Within DFT-HSE06, interstitial H near the interface of amorphous Al2O3 on amorphous SiO2 (2.1 Å into the amorphous Al2O3 from interface 1, bonded to 1 O at charge +1, bonded to 2 Al at charge -1) (remark: one site in one model; shallow levels aren't counted; its depth differs with its charge) is found to have an equilibrium charge state for E_F = E_VBM of a-Al2O3 of 1 e and a charge state of lowest formation energy at the conduction band minimum of amorphous Al2O3 of -1 e.